Simulation summary

Formula & System & Theory & Remark & Integrated molar absorption coefficient summed over their IR stretching bands (after the step, field normal to the surface) [km/mol] \\
\hline
a-SiO₂ surface at a coverage of 4.1 OH/nm² & those unreacted O-H bonds that were held in place (4 per cell) around the step O-H* + SiHCl3 → O-SiHCl2* + HCl, 1.5 nm² supercell & finite-field PBEsol & not checked against measurements; one small patch, and a learned potential made the glass; the product may have lower forms; each bond is taken as a local mode & 37 \\